formula & symmetry & method & result \\
\hline
CrNiPd3 & C2/c & r²SCAN & field gradient Vzz (Cr) 1.06 ×10²¹ V/m²; field gradient's asymmetry (Cr) 0.11; quadrupole coupling size (Cr) 3.83 MHz; highest NQR line (Cr) 1.92 MHz; field gradient Vzz (Ni) 1.13 ×10²¹ V/m²; field gradient's asymmetry (Ni) 0.47 \\
Y2ScTe2 & P4/mbm & r²SCAN+rVV10 & field gradient Vzz (Te) 8.46 ×10²¹ V/m²; field gradient's asymmetry (Te) 0.05 \\
CaLaCuSi3 & Fmmm & r²SCAN & field gradient Vzz (Ca) -0.95 ×10²¹ V/m²; field gradient's asymmetry (Ca) 0.20; quadrupole coupling size (Ca) 0.937 MHz; highest NQR line (Ca) 0.200 MHz; field gradient Vzz (La) 1.86 ×10²¹ V/m²; field gradient's asymmetry (La) 0.73 \\
CdS & I4/m & r²SCAN+rVV10 & field gradient Vzz (Cd) 9.00 ×10²¹ V/m²; field gradient's asymmetry (Cd) 0.56; field gradient Vzz (S) 3.27 ×10²¹ V/m²; field gradient's asymmetry (S) 0.84; quadrupole coupling size (S) 5.49 MHz; highest NQR line (S) 3.05 MHz \\
Hf4Zn2In5 & P2/m & r²SCAN & field gradient Vzz (Zn) -1.37 ×10²¹ V/m²; field gradient's asymmetry (Zn) 0.85; quadrupole coupling size (Zn) 4.04 MHz; highest NQR line (Zn) 1.10 MHz \\
Na5CaH7 & Cmcm & r²SCAN & field gradient Vzz (Ca) -2.52 ×10²¹ V/m²; field gradient's asymmetry (Ca) 0.37; quadrupole coupling size (Ca) 2.48 MHz; highest NQR line (Ca) 0.525 MHz \\
Sr2YBiO6 & P21/c & r²SCAN & field gradient Vzz (Bi) 3.40 ×10²¹ V/m²; field gradient's asymmetry (Bi) 0.81; quadrupole coupling size (Bi) 34.7 MHz; highest NQR line (Bi) 5.47 MHz \\
Mg3InGa & P21/m & r²SCAN & field gradient Vzz (In) -2.82 ×10²¹ V/m²; field gradient's asymmetry (In) 0.32; quadrupole coupling size (In) 52.6 MHz; highest NQR line (In) 8.69 MHz; field gradient Vzz (Ga) -1.78 ×10²¹ V/m²; field gradient's asymmetry (Ga) 0.36 \\
Ca2AgIn & Pmma & r²SCAN & field gradient Vzz (Ag) -1.33 ×10²¹ V/m²; field gradient's asymmetry (Ag) 0.74; field gradient Vzz (In) -1.43 ×10²¹ V/m²; field gradient's asymmetry (In) 0.43; quadrupole coupling size (In) 26.8 MHz; highest NQR line (In) 4.39 MHz \\
SrMgPdZn & R3m & r²SCAN & field gradient Vzz (Sr) -6.38 ×10²¹ V/m²; field gradient's asymmetry (Sr) 0.00; quadrupole coupling size (Sr) 47.1 MHz; highest NQR line (Sr) 7.85 MHz; field gradient Vzz (Mg) 2.78 ×10²¹ V/m²; field gradient's asymmetry (Mg) 0.00 \\
CaNiZnGe2 & I-4m2 & r²SCAN & field gradient Vzz (Ca) 0.22 ×10²¹ V/m²; field gradient's asymmetry (Ca) 0.00; quadrupole coupling size (Ca) 0.221 MHz; highest NQR line (Ca) 0.047 MHz; field gradient Vzz (Ni) 1.32 ×10²¹ V/m²; field gradient's asymmetry (Ni) 0.00 \\
RaCoO3 & P63/mmc & r²SCAN+U & field gradient Vzz (Ra) 26.1 ×10²¹ V/m²; field gradient's asymmetry (Ra) 0.24; field gradient Vzz (Co) -12.5 ×10²¹ V/m²; field gradient's asymmetry (Co) 1; quadrupole coupling size (Co) 127 MHz; highest NQR line (Co) 24.3 MHz \\